First-principles data

At the PBEsol on r²SCAN+rVV10 geometries level, a shorted capacitor of polar (Pca21) Hf0.5Zr0.5O2 (001) on Ti-ended TiN(111) and under Ta-ended TaN(111) (8 cation planes thick, ordered alloy, rock-salt TiN and rock-salt TaN strained to fit the film, abrupt single-domain model, polarization counted from cubic fluorite, at the bottom electrode) (remark: the same calculation in r2SCAN+rVV10 missed its lab check; an electrode reconstructed; includes any change in the interface's bonding) shows an electron barrier with polarization pointing away from the electrode minus that with it pointing toward the electrode of 0.57 eV.

According to r²SCAN+rVV10, a shorted capacitor of tetragonal (P4mm) PbZr0.5Ti0.5O3 (001) between Cr(001) electrodes (17 cation planes thick, ending in (Zr,Ti)O2, ordered alloy, bcc Cr strained to fit the film, abrupt single-domain model) (remark: this method missed its lab check; carriers spilled into the film in r2SCAN+rVV10, so barriers and fields reflect a pinned band edge, not the interface; includes any change in the interface's bonding) has an electron barrier with polarization pointing away from the electrode minus that with it pointing toward the electrode of 0.72 eV and an effective screening length of the metal–ferroelectric interface of 0.040 Å.

According to PBEsol on r²SCAN+rVV10 geometries, a polar Pca2_1 Hf0.5Zr0.5O2(001) slab between the Ti faces of two TiN(111) electrodes shorted together (8 cation planes thick, ordered alloy, rock-salt TiN strained to fit the film, abrupt single-domain model, polarization counted from cubic fluorite, with Nb in place of the metal of the electrode's first plane at its top interface, at the top electrode) (remark: the same calculation in r2SCAN+rVV10 missed its lab check; includes any change in the interface's bonding) has an electron barrier with polarization pointing away from the electrode minus that with it pointing toward the electrode of -0.76 eV.

At the PBEsol on r²SCAN+rVV10 geometries level, a short-circuited RuAl(001)/Zn0.67Mg0.33O(0001)/RuAl(001) capacitor with a wurtzite film and Al-terminated electrodes (8 cation planes thick, ordered alloy with zigzag chains of the rarer cation, CsCl-type RuAl strained to fit the film, abrupt single-domain model) (remark: the same calculation in r2SCAN+rVV10 missed its lab check; the electrode is strained by up to 5.9%; sensitive to the k-mesh; carriers spilled into the film in r2SCAN+rVV10, so barriers and fields reflect a pinned band edge, not the interface; includes any change in the interface's bonding) shows an electron barrier with polarization pointing away from the electrode minus that with it pointing toward the electrode of 0.31 eV.

At the PBEsol on r²SCAN+rVV10 geometries level, a shorted capacitor of polar (Pca21) Hf0.5Zr0.5O2 (001) between W(110) electrodes (8 cation planes thick, ordered alloy, bcc W strained to fit the film, abrupt single-domain model, polarization counted from cubic fluorite, with Mo in place of all the outermost cations and 1 O added for each outermost cation at its top interface, at the top electrode) (remark: the same calculation in r2SCAN+rVV10 missed its lab check; sensitive to spin; includes any change in the interface's bonding) shows an electron barrier with polarization pointing away from the electrode minus that with it pointing toward the electrode of 0.03 eV.

According to PBEsol on r²SCAN+rVV10 geometries, a shorted capacitor of polar (Pca21) HfO2 (001) between Mo(110) electrodes (8 cation planes thick, bcc Mo strained to fit the film, abrupt single-domain model, polarization counted from cubic fluorite, with 1/2 O removed for each outermost cation at its top interface, at the bottom electrode) (remark: the same calculation in r2SCAN+rVV10 missed its lab check; includes any change in the interface's bonding) has an electron barrier with polarization pointing away from the electrode minus that with it pointing toward the electrode of -0.67 eV.

According to PBEsol on r²SCAN+rVV10 geometries, a short-circuited metal-ferroelectric-metal capacitor with (001)-oriented Pca21 Hf0.5Zr0.5O2 and RuAl(110) electrodes (8 cation planes thick, ordered alloy, CsCl-type RuAl strained to fit the film, abrupt single-domain model, polarization counted from cubic fluorite, with 1 O removed for each outermost cation at its top interface, at the top electrode) (remark: the same calculation in r2SCAN+rVV10 missed its lab check; a band edge may be pinned at the Fermi level; includes any change in the interface's bonding) has an electron barrier with polarization pointing away from the electrode minus that with it pointing toward the electrode of 0.98 eV.

At the PBEsol on r²SCAN+rVV10 geometries level, the Mo/o-ZrO2/Mo stack in short circuit ((001)-oriented Pca2_1 film, (110)-oriented metal) (8 cation planes thick, bcc Mo strained to fit the film, abrupt single-domain model, polarization counted from cubic fluorite, with 1/2 H added for each outermost cation at its top interface, at the top electrode) (remark: the same calculation in r2SCAN+rVV10 missed its lab check; includes any change in the interface's bonding) shows an electron barrier with polarization pointing away from the electrode minus that with it pointing toward the electrode of 0.21 eV.

According to PBEsol on r²SCAN+rVV10 geometries, a polar Pca2_1 HfO2(001) slab between the Ti faces of two TiN(111) electrodes shorted together (8 cation planes thick, rock-salt TiN strained to fit the film, abrupt single-domain model, polarization counted from cubic fluorite, with 1/2 O added and 1/2 H added for each outermost cation at its top interface, at the top electrode) (remark: the same calculation in r2SCAN+rVV10 missed its lab check; includes any change in the interface's bonding) has an electron barrier with polarization pointing away from the electrode minus that with it pointing toward the electrode of -0.07 eV.

At the PBEsol with a finer k-mesh on r²SCAN+rVV10 geometries level, a wurtzite Al0.67Sc0.33N(0001) capacitor with short-circuited Mo(110) electrodes (8 cation planes thick, ordered alloy with zigzag chains of the rarer cation, bcc Mo strained to fit the film, abrupt single-domain model, with W in place of the metal of the electrode's first plane at its top interface, at the top electrode) (remark: the same calculation in r2SCAN+rVV10 missed its lab check; includes any change in the interface's bonding) shows an electron barrier with polarization pointing away from the electrode minus that with it pointing toward the electrode of -0.45 eV.

At the TASK on r²SCAN+rVV10 geometries level, a shorted MIM structure with HfN(001) plates and a (001)-oriented Pca2_1 Hf0.5Zr0.5O2 insulator (8 cation planes thick, ordered alloy, rock-salt HfN strained to fit the film, abrupt single-domain model, polarization counted from cubic fluorite) (remark: the same calculation in r2SCAN+rVV10 missed its lab check; includes any change in the interface's bonding) shows an electron barrier with polarization pointing away from the electrode minus that with it pointing toward the electrode of 1.06 eV.

According to RPBE on r²SCAN+rVV10 geometries, a wurtzite-structured Al0.86Sc0.14N(0001) thin film with molybdenum-terminated MoN(0001) top and bottom electrodes shorted together (8 cation planes thick, ordered alloy with zigzag chains of the rarer cation, NiAs-type MoN strained to fit the film, abrupt single-domain model) (remark: the same calculation in r2SCAN+rVV10 missed its lab check; includes any change in the interface's bonding) has an electron barrier with polarization pointing away from the electrode minus that with it pointing toward the electrode of -0.58 eV.

At the PBEsol with a finer k-mesh on r²SCAN+rVV10 geometries level, a wurtzite AlN(0001) capacitor with short-circuited Pt(111) electrodes (8 cation planes thick, fcc Pt strained to fit the film, single domain, with 1/3 F added for each outermost cation at its top interface, at the top electrode) (remark: the same calculation in r2SCAN+rVV10 missed its lab check; an electrode reconstructed; an interface reacted; includes any change in the interface's bonding) shows an electron barrier with polarization pointing away from the electrode minus that with it pointing toward the electrode of 0.16 eV.

According to TASK on r²SCAN+rVV10 geometries, an MFM capacitor of tetragonal (P4mm) PbZr0.5Ti0.5O3 (001) with its TiC(001) top and bottom electrodes shorted (16 cation planes thick, ending in (Zr,Ti)O2 below and PbO above, ordered alloy, rock-salt TiC strained to fit the film, abrupt single-domain model, at the top electrode) (remark: the same calculation in r2SCAN+rVV10 missed its lab check; the electrode is strained by up to 7.7%; carriers spilled into the film in r2SCAN+rVV10, so barriers and fields reflect a pinned band edge, not the interface; includes any change in the interface's bonding) has an electron barrier with polarization pointing away from the electrode minus that with it pointing toward the electrode of 2.06 eV.

According to spin-polarized r²SCAN+rVV10 on geometries relaxed without spin, a polar o-phase (Pca21) Hf0.5Zr0.5O2(001) capacitor with VO2-terminated SrVO3(001) top and bottom electrodes shorted together (8 cation planes thick, ordered alloy, cubic perovskite SrVO3 strained to fit the film, abrupt single-domain model, polarization counted from cubic fluorite) (remark: the same calculation in r2SCAN+rVV10 missed its lab check; the electrode is strained by up to 6.8%; an electrode reconstructed; sensitive to spin; includes any change in the interface's bonding) has an electron barrier with polarization pointing away from the electrode minus that with it pointing toward the electrode of -0.63 eV.

At the LDA on r²SCAN+rVV10 geometries level, a shorted capacitor of polar (Pca21) HfO2 (001) between W(110) electrodes (8 cation planes thick, bcc W strained to fit the film, abrupt single-domain model, polarization counted from cubic fluorite) (remark: the same calculation in r2SCAN+rVV10 missed its lab check; includes any change in the interface's bonding) shows an electron barrier with polarization pointing away from the electrode minus that with it pointing toward the electrode of -0.44 eV.